Crystal; System; Theory; Remark; Length of the reacting C–H bond in the transition-state structure [Å]; Length of the reacting H–Ru bond in the transition-state structure [Å]; Length of the reacting C–Ru bond in the transition-state structure [Å]
Ru(0001) (clean surface); "reaction Ru(EtCp)2 → C14H17Ru* + H* (by C-H scission; Ru(EtCp)2 = bis(ethylcyclopentadienyl)ruthenium) at a full inhibitor layer of isopropanol (bound by iPrOH → C3H7O* + ½ H2; 3.8 per nm²), 1.57 nm² cell"; r2SCAN+rVV10; "an unconfirmed saddle; the inhibitors move aside, over an unknown barrier"; 1.53; 1.66; 2.45